First-principles data

Calculations on atomic O adsorbed on Ru(0001) precovered with 1.3 (EtCp) per nm² (1.59 nm² cell) with optB88-vdW//rev-vdW-DF2 (remark: the same calculation in rev-vdW-DF2 missed its lab check on clean surfaces; the clean surface's cell may differ in width) yield a change in adsorption energy relative to the clean surface (positive = weaker binding) of -0.04 eV.
With optB88-vdW//rev-vdW-DF2, we obtain for MoCl5 adsorbed on Cl-precovered Mo(110) with 8.0 Cl atoms per nm² (1.12 nm² of surface per periodic cell) (remark: the same calculation in rev-vdW-DF2 missed its lab check on clean surfaces; the layer rearranges into a higher form than its reference, and a lower one may exist; an adsorbed state may be short-lived; it may split as it lands; it binds differently on the clean surface) a change in adsorption energy relative to the clean surface (positive = weaker binding) of 4.97 eV.